DFT results

hybrid DFT (HSE06) run on BiSe2 in C2/m, I on Se's site, site 4i at 0.31 0 0.38 finished: (+1/0) level relative to the valence band maximum = 0.79 eV, donor ionization energy (+1/0) = 0.00 eV
r2SCAN with HSE06 band edges run on K2TiO3 in Cmcm, Cl on O's site, site 4c at 0 0.84 0.25 finished: ZPL (h⁺ capture at q = 0) = 3.80 eV, reorganization energy for hole capture by the q = 0 defect = 1.13 eV, average vibrational quantum for hole capture by a center of charge 0 = 62 meV, lower limit of the Huang-Rhys parameter for hole capture at q = 0 = 18.3, ΔEb (classical, nonradiative hole capture, q = 0) = 1.57 eV, luminescence peak if a centre of charge 0 captures a hole radiatively = 2.67 eV
DFT (r2SCAN) run on ceria (CeO2), (110) surface, a half layer of CeO2 termination above CeO2 finished: calculated band gap at the surface = 2.06 eV
DFT (r2SCAN) run on Y3IrO6 in R-3, (14-50) surface, ending in YO2 over YIrO2 finished: average surface stress (fxx + fyy)/2 (positive in tension) = 1.3 N/m
hybrid DFT (HSE06) run on BiAuCl4 in C2/c, No. 15 finished: calculated monolayer band gap = 3.90 eV
r2SCAN with HSE06 band edges run on YAl7N8 in Cm, No. 8, Al antisite on the Y site (Al_Y), Δμ at the growth limit of lowest defect ΔHf (remark: Its formation energy is below zero at every Fermi level, so either the crystal takes up this defect in bulk, or a competing phase that would limit it isn't listed) finished: energy of formation for net charge 0 with the electron chemical potential at the VBM = -2.54 eV
DD-RSH-CAM run on KGeO(PO4) in Pna21, No. 33, O vacancy (V_O), position 4a, x/a = 0.23, y/b = 0.55, z/c = 0.69 finished: (+2/+1) level relative to the valence band maximum = 4.94 eV, (+2/+1) level's depth below the conduction band minimum = 3.32 eV, (+1/0) level relative to the valence band maximum = 5.01 eV, donor ionization energy (+1/0) = 3.25 eV, acceptor ionization energy (0/-1) = 5.99 eV, (0/-1) level's depth below the conduction band minimum = 2.27 eV
DFT (r2SCAN) run on La2Pd3AuSn2 in P3m1, (0001) surface, ending in half a plane of Au over La and, on the other side, ending in half a plane of Au over Sn finished: surface energy averaged over both terminations = 1.01 J m⁻², mean tensile surface stress τ (in-plane average) = 1.1 N/m
r2SCAN with HSE06 band edges run on ZnInGaO4 in R3m, No. 160, N substitutional on O (N_O), position 3a, x/a = 0, y/b = 0, z/c = 0.1 finished: ZPL (h⁺ capture at q = -1) = 2.38 eV, reorganization energy for hole capture by the q = -1 defect = 0.81 eV, average vibrational quantum for hole capture by a center of charge -1 = 52 meV, lower limit of the Huang-Rhys parameter for hole capture at q = -1 = 15.7, ΔEb (classical, nonradiative hole capture, q = -1) = 0.77 eV, luminescence peak if a centre of charge -1 captures a hole radiatively = 1.57 eV
DFT (r2SCAN) run on ZnO, defect pair of a Si substitutional on Zn and an Al substitutional on Zn (Si_Zn–Al_Zn) finished: binding energy of the complex (positive if bound) for Al_Zn^+1 + Si_Zn^+2 ⇌ (Al_Zn–Si_Zn)^+3 = -1.13 eV
DFT (r2SCAN) run on Sr3Al4O9 (001) in P-1, No. 2, Al termination above 3 O finished: surface energy = 1.15 J m⁻²
DFT (r2SCAN) run on RbBF4 (001) in Pnma, No. 62, F termination above F and Rb, from the bulk band edges finished: electron affinity = 0.37 eV
r2SCAN with HSE06 band edges run on Ba2LaAg5S6 in C2/m, No. 12, H at an interstitial site (H_i) finished: (+1/-1) level relative to the valence band maximum = 1.45 eV, (+1/-1) level's depth below the conduction band minimum = 0.81 eV
DFT (r2SCAN) run on bixbyite Sc2O3, Li hopping between interstitial positions, 1+ charge state finished: migration barrier for 3D percolation = 0.52 eV
DFT (r2SCAN) run on Ti7TaN8 in Fm-3m, dilute Cu solute (remark: it replaces Ta) finished: enthalpy of solution at saturation = 1.22 eV, relaxation volume ΔV_rel = -2.0 Å³ per solute atom
r2SCAN with HSE06 band edges run on AlTaO4 in C2/m, interstitial Ta finished: no. of unpaired e⁻ (charge +5) = 0.00, no. of unpaired e⁻ (charge +4) = 1, no. of unpaired e⁻ (charge +3) = 2, no. of unpaired e⁻ (charge +2) = 1, no. of unpaired e⁻ (charge +1) = 0.00, no. of unpaired e⁻ (charge 0) = 1